According to r2SCAN, the Ba-Sr-Pd-Au compound BaSrPdAu (space group Amm2) has a states at the Fermi level per eV per atom of its element (Ba 5d) of 0.54, a states at the Fermi level per eV per atom of its element (Sr 4d) of 0.42, a states at the Fermi level per eV per atom of its element (Pd 4d) of 0.082 and a states at the Fermi level per eV per atom of its element (Au 5d) of 0.032.
According to r2SCAN, the Sc-Cu-Au compound Sc4Cu3Au2 (space group C2/m) has a states at the Fermi level per eV per atom of its element (Sc 3d) of 0.80, a states at the Fermi level per eV per atom of its element (Cu 3d) of 0.090 and a states at the Fermi level per eV per atom of its element (Au 5d) of 0.073.
At the r2SCAN level, Y3FeGa3Ge2 (yttrium iron gallium germanide) (space group P-62m) shows a states at the Fermi level per eV per atom of its element (Y 4d) of 0.19, a states at the Fermi level per eV per atom of its element (Fe 3d) of 0.65, a states at the Fermi level per eV per atom of its element (Ga 4s) of 0.007, a states at the Fermi level per eV per atom of its element (Ga 4p) of 0.043, a states at the Fermi level per eV per atom of its element (Ge 4s) of 0.001 and a states at the Fermi level per eV per atom of its element (Ge 4p) of 0.061.
At the r2SCAN+U level, TlNi2IrO6 (thallium nickel iridium oxide) (space group R3) shows a states at the Fermi level per eV per atom of its element (Tl 6s) of 0.064, a states at the Fermi level per eV per atom of its element (Tl 6p) of 0.025, a states at the Fermi level per eV per atom of its element (Ni 3d) of 0.041, a states at the Fermi level per eV per atom of its element (Ir 5d) of 0.81 and a states at the Fermi level per eV per atom of its element (O 2p) of 0.12.
According to r2SCAN, BaRhSn (space group P213) has a states at the Fermi level per eV per atom of its element (Ba 5d) of 0.55, a states at the Fermi level per eV per atom of its element (Rh 4d) of 0.70, a states at the Fermi level per eV per atom of its element (Sn 5s) of 0.065 and a states at the Fermi level per eV per atom of its element (Sn 5p) of 0.83.
According to r2SCAN, the La-Rh-Sn compound La2Rh3Sn5 (space group Cmc2_1) has a states at the Fermi level per eV per atom of its element (La 5d) of 0.56, a states at the Fermi level per eV per atom of its element (La 4f) of 0.091, a states at the Fermi level per eV per atom of its element (Rh 4d) of 0.42, a states at the Fermi level per eV per atom of its element (Sn 5s) of 0.057 and a states at the Fermi level per eV per atom of its element (Sn 5p) of 0.41.
According to r2SCAN, Ca2Cu5Si3 (calcium copper silicide) (space group Ibam) has a states at the Fermi level per eV per atom of its element (Ca 3d) of 0.35, a states at the Fermi level per eV per atom of its element (Cu 3d) of 0.12 and a states at the Fermi level per eV per atom of its element (Si 3p) of 0.49.
At the r2SCAN level, Sc5NiZn4 (space group P4/mmm) shows a states at the Fermi level per eV per atom of its element (Sc 3d) of 0.99, a states at the Fermi level per eV per atom of its element (Ni 3d) of 0.42 and a states at the Fermi level per eV per atom of its element (Zn 3d) of 0.019.
According to r2SCAN, Ba2LaIrO6 (barium lanthanum iridium oxide) (space group C2/m) has a states at the Fermi level per eV per atom of its element (Ba 5d) of 0.070, a states at the Fermi level per eV per atom of its element (La 5d) of 0.13, a states at the Fermi level per eV per atom of its element (La 4f) of 0.046, a states at the Fermi level per eV per atom of its element (Ir 5d) of 1.89 and a states at the Fermi level per eV per atom of its element (O 2p) of 0.19.
According to r2SCAN, the Ba-Sr-Mg-Zn compound BaSrMgZn (space group P4mm) has a states at the Fermi level per eV per atom of its element (Ba 5d) of 0.85, a states at the Fermi level per eV per atom of its element (Sr 4d) of 0.88 and a states at the Fermi level per eV per atom of its element (Zn 3d) of 0.005.
At the r2SCAN level, the Ca-Zn compound Ca2Zn (space group I4/mmm) shows a states at the Fermi level per eV per atom of its element (Ca 3d) of 0.77 and a states at the Fermi level per eV per atom of its element (Zn 3d) of 0.008.
According to r2SCAN, the Ba-Pt-Zn-Al compound BaPt2ZnAl (space group I-4m2) has a states at the Fermi level per eV per atom of its element (Ba 5d) of 0.43, a states at the Fermi level per eV per atom of its element (Pt 5d) of 0.22, a states at the Fermi level per eV per atom of its element (Zn 3d) of 0.007 and a states at the Fermi level per eV per atom of its element (Al 3p) of 0.59.
At the r2SCAN level, the Ca-La-Ni compound CaLa2Ni6 (space group P6/mmm) shows a states at the Fermi level per eV per atom of its element (Ca 3d) of 0.12, a states at the Fermi level per eV per atom of its element (La 5d) of 0.32, a states at the Fermi level per eV per atom of its element (La 4f) of 0.026 and a states at the Fermi level per eV per atom of its element (Ni 3d) of 0.29.
At the r2SCAN level, the Y-Sc-Pd-Pt compound YScPdPt (space group F-43m) shows a states at the Fermi level per eV per atom of its element (Y 4d) of 0.58, a states at the Fermi level per eV per atom of its element (Sc 3d) of 0.65, a states at the Fermi level per eV per atom of its element (Pd 4d) of 0.21 and a states at the Fermi level per eV per atom of its element (Pt 5d) of 0.20.
According to r2SCAN, Ba3Bi2MgO9 (barium bismuth magnesium oxide) (space group P-3m1) has a states at the Fermi level per eV per atom of its element (Ba 5d) of 0.001, a states at the Fermi level per eV per atom of its element (Bi 6s) of 0.00, a states at the Fermi level per eV per atom of its element (Bi 6p) of 0.00 and a states at the Fermi level per eV per atom of its element (O 2p) of 0.031.
According to r2SCAN, MgO6PtSb (space group P-31c) has a states at the Fermi level per eV per atom of its element (Pt 5d) of 0.76, a states at the Fermi level per eV per atom of its element (Sb 5s) of 0.010, a states at the Fermi level per eV per atom of its element (Sb 5p) of 0.018 and a states at the Fermi level per eV per atom of its element (O 2p) of 0.32.
According to r2SCAN, Ca3Mg2Al7 (space group R-3m) has a states at the Fermi level per eV per atom of its element (Ca 3d) of 0.42 and a states at the Fermi level per eV per atom of its element (Al 3p) of 0.34.
At the r2SCAN level, the Ca-Ni-In compound CaNiIn6 (space group P4/mmm) shows a states at the Fermi level per eV per atom of its element (Ca 3d) of 0.23, a states at the Fermi level per eV per atom of its element (Ni 3d) of 0.29, a states at the Fermi level per eV per atom of its element (In 5s) of 0.048 and a states at the Fermi level per eV per atom of its element (In 5p) of 0.27.
According to r2SCAN, the La-Ru-Ir compound La5RuIr2 (space group Cm) has a states at the Fermi level per eV per atom of its element (La 5d) of 0.50, a states at the Fermi level per eV per atom of its element (La 4f) of 0.044, a states at the Fermi level per eV per atom of its element (Ru 4d) of 0.17 and a states at the Fermi level per eV per atom of its element (Ir 5d) of 0.089.
At the r2SCAN level, the Mo-Pt compound MoPt2 (space group Cmcm) shows a states at the Fermi level per eV per atom of its element (Mo 4d) of 0.99 and a states at the Fermi level per eV per atom of its element (Pt 5d) of 0.43.
According to r2SCAN, the Mg-Zr-Zn compound MgZr3Zn4 (space group I4/mmm) has a states at the Fermi level per eV per atom of its element (Zr 4d) of 0.71 and a states at the Fermi level per eV per atom of its element (Zn 3d) of 0.009.
At the r2SCAN level, the Pd-Ag-Sn compound Pd9Ag2Sn (space group P4/mmm) shows a states at the Fermi level per eV per atom of its element (Pd 4d) of 0.97, a states at the Fermi level per eV per atom of its element (Ag 4d) of 0.081, a states at the Fermi level per eV per atom of its element (Sn 5s) of 0.14 and a states at the Fermi level per eV per atom of its element (Sn 5p) of 0.22.
At the r2SCAN level, TiMoGaC (titanium molybdenum gallium carbide) (space group P6_3mc) shows a states at the Fermi level per eV per atom of its element (Ti 3d) of 0.64, a states at the Fermi level per eV per atom of its element (Mo 4d) of 0.71, a states at the Fermi level per eV per atom of its element (Ga 4s) of 0.009, a states at the Fermi level per eV per atom of its element (Ga 4p) of 0.19 and a states at the Fermi level per eV per atom of its element (C 2p) of 0.061.
According to r2SCAN, NiPdGe2 (nickel palladium germanide) (space group Pmn2_1) has a states at the Fermi level per eV per atom of its element (Ni 3d) of 0.35, a states at the Fermi level per eV per atom of its element (Pd 4d) of 0.15, a states at the Fermi level per eV per atom of its element (Ge 4s) of 0.064 and a states at the Fermi level per eV per atom of its element (Ge 4p) of 0.21.
According to r2SCAN+U, Ni2O5Zn (space group C2/m) has a states at the Fermi level per eV per atom of its element (Zn 3d) of 0.018, a states at the Fermi level per eV per atom of its element (Ni 3d) of 0.17 and a states at the Fermi level per eV per atom of its element (O 2p) of 0.14.
According to r2SCAN, ZrPd5Zn (space group P4/mmm) has a states at the Fermi level per eV per atom of its element (Zr 4d) of 0.69, a states at the Fermi level per eV per atom of its element (Pd 4d) of 0.15 and a states at the Fermi level per eV per atom of its element (Zn 3d) of 0.008.
At the r2SCAN+rVV10 level, Ag2S3Sb (space group Imm2) shows a states at the Fermi level per eV per atom of its element (Ag 4d) of 0.15, a states at the Fermi level per eV per atom of its element (Sb 5s) of 0.084, a states at the Fermi level per eV per atom of its element (Sb 5p) of 0.14 and a states at the Fermi level per eV per atom of its element (S 3p) of 0.28.
According to r2SCAN, the Sc-Cu-Zn compound Sc3Cu4Zn2 (space group C2/m) has a states at the Fermi level per eV per atom of its element (Sc 3d) of 1.17, a states at the Fermi level per eV per atom of its element (Cu 3d) of 0.10 and a states at the Fermi level per eV per atom of its element (Zn 3d) of 0.014.
According to r2SCAN, Ta4WGeB2 (space group I4/mcm) has a states at the Fermi level per eV per atom of its element (Ta 5d) of 0.32, a states at the Fermi level per eV per atom of its element (W 5d) of 0.23, a states at the Fermi level per eV per atom of its element (Ge 4s) of 0.010, a states at the Fermi level per eV per atom of its element (Ge 4p) of 0.022 and a states at the Fermi level per eV per atom of its element (B 2p) of 0.057.
According to r2SCAN, the Ba-Ir-Zn-Ga compound BaIrZn2Ga (space group P4/mmm) has a states at the Fermi level per eV per atom of its element (Ba 5d) of 0.79, a states at the Fermi level per eV per atom of its element (Ir 5d) of 0.18, a states at the Fermi level per eV per atom of its element (Zn 3d) of 0.007, a states at the Fermi level per eV per atom of its element (Ga 4s) of 0.004 and a states at the Fermi level per eV per atom of its element (Ga 4p) of 0.20.
At the r2SCAN level, La2Ni4SnSb3 (space group P-4m2) shows a states at the Fermi level per eV per atom of its element (La 5d) of 0.50, a states at the Fermi level per eV per atom of its element (La 4f) of 0.10, a states at the Fermi level per eV per atom of its element (Ni 3d) of 0.58, a states at the Fermi level per eV per atom of its element (Sn 5s) of 0.099, a states at the Fermi level per eV per atom of its element (Sn 5p) of 0.27 and a states at the Fermi level per eV per atom of its element (Sb 5s) of 0.038.
According to r2SCAN, the Sc-Zr-Au-Zn compound ScZrAuZn (space group Pmm2) has a states at the Fermi level per eV per atom of its element (Sc 3d) of 0.66, a states at the Fermi level per eV per atom of its element (Zr 4d) of 0.85, a states at the Fermi level per eV per atom of its element (Au 5d) of 0.10 and a states at the Fermi level per eV per atom of its element (Zn 3d) of 0.010.